When PdAg2I6 (space group P-31m) is calculated with GGA-PBEsol, the Voigt–Reuss–Hill shear modulus is 6.50 GPa, the Hill-averaged Young's modulus is 18.62 GPa, the elastic modulus C11 is 55.31 GPa, the elastic modulus C12 is 37.49 GPa, the elastic modulus C13 is 42.15 GPa and the elastic modulus C33 is 57.72 GPa.
When BaSrCd2Zn2 (space group P-3m1) is calculated with GGA-PBEsol, the Voigt–Reuss–Hill shear modulus is 10.61 GPa, the Hill-averaged Young's modulus is 28.76 GPa, the elastic modulus C11 is 62.73 GPa, the elastic modulus C12 is 30.62 GPa, the elastic modulus C13 is 26.90 GPa and the elastic modulus C33 is 30.95 GPa.
When WSiGe (space group P3_212) is calculated with GGA-PBEsol, the Voigt–Reuss–Hill shear modulus is 130.6 GPa, the Hill-averaged Young's modulus is 324.7 GPa, the elastic modulus C11 is 381.9 GPa, the elastic modulus C12 is 84.77 GPa, the elastic modulus C13 is 143.2 GPa and the elastic modulus C33 is 401.3 GPa.
We ran SevenNet-l3i5+D3(BJ) (machine-learned potential) on RbLiZn3O4 (space group Cm) and found that its Voigt–Reuss–Hill shear modulus is 37.27 GPa, its Hill-averaged Young's modulus is 97.52 GPa, its Poisson's ratio (Voigt–Reuss–Hill average) is 0.308, its v_L (polycrystal) is 5.157 km s⁻¹, its S-wave velocity of the polycrystalline material is 2.716 km s⁻¹ and its θ_D^el is 385.8 K.
When Cr3Si-type Ta3Pt is calculated with BEEF-vdW, the Voigt–Reuss–Hill shear modulus is 99.41 GPa, the Hill-averaged Young's modulus is 259.6 GPa, the elastic modulus C11 is 434.9 GPa, the elastic modulus C12 is 116.1 GPa, the elastic modulus C44 is 71.77 GPa and the Poisson's ratio (Voigt–Reuss–Hill average) is 0.305.
When RaP2O6 (space group P-31m) is calculated with GGA-PBEsol, the Voigt–Reuss–Hill shear modulus is 75.98 GPa, the Hill-averaged Young's modulus is 193.4 GPa, the elastic modulus C11 is 324.1 GPa, the elastic modulus C12 is 94.65 GPa and the elastic modulus C13 is 57.39 GPa.
When KNaAl2Si2 (space group P4mm) is calculated with PET-OMat-S (machine-learned potential), the Voigt–Reuss–Hill shear modulus is 11.37 GPa, the Hill-averaged Young's modulus is 29.94 GPa, the elastic modulus C11 is 72.87 GPa, the elastic modulus C12 is 26.04 GPa, the elastic modulus C13 is 15.07 GPa and the elastic modulus C33 is 25.41 GPa.
When ordered Cd0.8Hg0.2Te (space group R3m) is calculated with PET-MAD-S 1.6+D3(BJ) (machine-learned potential), the Voigt–Reuss–Hill shear modulus is 10.60 GPa, the Hill-averaged Young's modulus is 29.23 GPa, the elastic modulus C11 is 58.78 GPa, the elastic modulus C12 is 32.80 GPa, the elastic modulus C13 is 28.96 GPa and the elastic modulus C33 is 63.01 GPa.
We ran GGA-PBEsol on HgZn2S2Te (space group P3m1) and found that its Voigt–Reuss–Hill shear modulus is 21.92 GPa, its Hill-averaged Young's modulus is 58.60 GPa, its elastic modulus C11 is 92.35 GPa, its elastic modulus C12 is 44.28 GPa, its elastic modulus C13 is 39.56 GPa and its elastic modulus C33 is 107.4 GPa.
We ran PET-OMAD-S (machine-learned potential) on chalcopyrite copper aluminum selenide and found that its Voigt–Reuss–Hill shear modulus is 26.61 GPa, its Hill-averaged Young's modulus is 70.87 GPa, its elastic modulus C11 is 91.69 GPa, its elastic modulus C12 is 58.41 GPa, its elastic modulus C13 is 60.17 GPa and its elastic modulus C33 is 91.29 GPa.
When In3PO7 (space group R3m) is calculated with PET-OMat-S (machine-learned potential), the Voigt–Reuss–Hill shear modulus is 25.45 GPa, the Hill-averaged Young's modulus is 70.75 GPa, the elastic modulus C11 is 119.3 GPa, the elastic modulus C12 is 83.40 GPa, the elastic modulus C13 is 106.5 GPa and the elastic modulus C33 is 190.5 GPa.
When RbNa2H3 (space group Immm) is calculated with PET-MAD-S 1.6 (machine-learned potential), the Voigt–Reuss–Hill shear modulus is 14.02 GPa, the Hill-averaged Young's modulus is 32.95 GPa, the Poisson's ratio (Voigt–Reuss–Hill average) is 0.175, the v_L (polycrystal) is 4.141 km s⁻¹, the S-wave velocity of the polycrystalline material is 2.599 km s⁻¹ and the θ_D^el is 325.5 K.